First-principles data

Formula  Space group  System  Functional  Remark  Result
bare (101̄0) facet of hexagonal wurtzite ZnO  -  surface O atom (bonded to 4 Zn; 0.2 Å below the adsorbate-free surface's top heavy atom) beside the adsorbed product of the step Si2Cl6 → SiCl3* + SiCl3* (SiCl3 = trichlorosilyl), coverage 0.75 per nm²  HSE06 ΔSCF on r2SCAN+rVV10 geometries  its lab check passed, but had no case like this; the product may have lower forms  core-level O 1s binding energy (from the vacuum level of the adsorbate-free surface, calibrated to one measured line) 534.78 eV; core-level O 1s binding-energy shift (relative to the substrate's own line) -0.59 eV
Rh(hfac)(CO)₂(g) + HCOOH(g) → Rh(HCOO)(CO)₂(g) + Hhfac(g)  -  Hhfac: hexafluoroacetylacetone (enol), hfac: hexafluoroacetylacetonate  PW6B95-D3(BJ)//ωB97X-D3(BJ)  the same calculation in ωB97M-V missed its lab check on transition metals' reaction enthalpies  reaction enthalpy at 298 K 52.4 kJ/mol
bare Ta(110) slab  -  Hf atom (in Cl3Hf; bonded to 3 Cl, and to 3 Ta of the surface) of the adsorbed product of the step HfCl4 → HfCl3* + Cl*, coverage 0.81 per nm²  PBEsol ΔSCF on r2SCAN+rVV10 geometries  not checked against measurements; the product may have lower forms; less sure for a transition metal in a compound  core-level Hf 4f7/2 binding-energy shift (relative to Hf bonded to 4 Cl in gaseous HfCl4, after adding the adsorbate-free surface's work function) -4.03 eV
HfO₂(1̄11) (monoclinic, fluorinated, F coverage 18.3 nm⁻²)  -  C atom (bonded to 2 H, O and C; C-O 1.46 Å, C-C 1.50 Å) of intact adsorbed Si(OEt)4, coverage 0.76 per nm²  r2SCAN ΔSCF on r2SCAN+rVV10 geometries  its lab check passed, but had no case like this; the surface is metastable, as it has a lower form; a bond of the surface opens  core-level C 1s binding energy (from the vacuum level of the adsorbate-free surface, calibrated to one measured line) 292.88 eV
a shorted capacitor of wurtzite Al0.67Sc0.33N (0001) between Mo(110) electrodes  -  8 cation planes thick, ordered alloy with zigzag chains of the rarer cation, bcc Mo strained to fit the film, single domain, with Ga in place of all the outermost cations at its top interface  RPBE on r2SCAN+rVV10 geometries  not checked against measurements; an interface reacted  difference between the polarities in the two interfaces' mean electron barrier (polarized up minus down) 0.37 eV; energy difference between the polarities (polarized up minus down) -0.86 J/m²
rutile germania  P4₂/mnm, no. 136  nitrogen–fluorine complex (N_O–F_O), charge +1, spin 1/2, about C2v symmetry  PBEsol on HSE06 geometries  -  net spin on all the F atoms 0.00 electrons; net spin on all the Ge atoms -0.02 electrons; net spin on all the N atoms 0.77 electrons; net spin on all the O atoms 0.25 electrons
cubic magnesium aluminate (MgAl₂O₄)  Fd3̄m, no. 227  spinel structure, in shear on (111) along [1-10], other stresses relaxed  r²SCAN  -  shear modulus (at small strain) 78 GPa
layered hexagonal phase of AlN containing magnesium at 16.7% and zirconium at 16.7% of the cation sites, constrained to stay flat  -  clamped to the wurtzite phase's (0001) plane at -1% biaxial strain, one quasi-random Al32Mg8Zr8N48 cell  r²SCAN  not checked against measurements  energy relative to the wurtzite film 328.1 meV per formula unit
charge-compensated Al-doped HfO₂, space group Pbcn (No. 60), 12.5% cation-site doping, 3.12% of O sites vacant  -  clamped to the polar phase's (001) plane at 0% biaxial strain, in its own lowest orientation, one quasi-random Hf28Al4O62 cell  r²SCAN  not checked against measurements; a more distorted form of the stress-free polar phase is lower  energy relative to the polar Pca21 film 7.2 meV per formula unit
Ru(0001), with a quarter layer of O in hcp hollows (2×2)  -  band of the bend of CH bonded to two C and Ru (the 6th highest in wavenumber of 7 such; 4 modes per cell) at the reacting site after the step RuCp2 → Ru(C5H5)* + C5H5*, 1.0 nm² cell  rev-vdW-DF2  such values missed their lab check in r2SCAN+rVV10; another conformer than in r2SCAN+rVV10; the product may have lower forms  harmonic wavenumber (intensity-weighted mean) 873 cm-1
alpha-gallium nitride  -  calcium–beryllium complex (Ca_Ga–Be_Ga), net spin 0 μB at charge 0 and 1 μB at charge -1  HSE  -  mass-weighted displacement ΔQ between the charge states (0/-1) 5.04 amu^½ Å; largest displacement of an atom between the charge states (0/-1) 0.76 Å
amorphous InGaZnO_x (In/Ga/Zn molar ratio 3/2/1)  -  O atom (bonded to 2 In, 1 Ga and 1 Zn; 3.33 Å from the defect) at interstitial H (charge -1; as H on metal; nearest metals In at 1.8 Å, Ga at 2.5 Å, Zn at 2.7 Å, In at 3.0 Å and Ga at 3.1 Å)  LAK on r2SCAN geometries  such values missed their lab check; a learned potential made the glass; usually not the lowest form at this charge  quadrupole coupling C_Q of ¹⁷O 2.94 MHz